Calculated properties

compound & system & functional & result \\
\hline
2H-S₂W & point defect Sn_S & DD-RSH-CAM & distance from the Sn atom to its nearest neighbour, S (charge +1) 3.01 Å; displacement of the Sn atom from the lattice site (charge +1) 0.78 Å; distance from the Sn atom to its nearest neighbour, W (charge 0) 2.92 Å; displacement of the Sn atom from the lattice site (charge 0) 0.63 Å; distance from the Sn atom to its nearest neighbour, W (charge -1) 2.83 Å; displacement of the Sn atom from the lattice site (charge -1) 0.54 Å \\
greenockite (CdS) & point defect Sn_Cd & DD-RSH-CAM & distance from the Sn atom to its nearest neighbour, S (charge +1) 2.54 Å; displacement of the Sn atom from the lattice site (charge +1) 0.01 Å \\